Computed values

Task: estimate the B3LYP-D4/C-PCM result for the first intermediate in the aqueous cleavage of the Si-F bond of Si(SiH3)3-F (a cluster model of silicon after a halogen's etch) by water (4 further explicit waters, in pure water, associative path; at this point: adduct).
Answer: Si(central)–F(leaving) bond length 1.717 angstrom, new Si–O bond length 2.381 angstrom and angle between the newly bound group and the leaving group at the reaction center 178 deg

Q: What does ωB97X-D3(BJ) give for the MoH$_{2}$(O)$_{2}$···SiH$_{3}$F product complex formed by gas-phase ligand exchange between MoH(O)$_{2}$F and SiH$_{4}$ (S = 0)?
A: The distance between the Si and F atoms that become bonded in the reaction is 1.65 angstrom and the MBO of the Si–F bond that forms in the reaction is 0.87.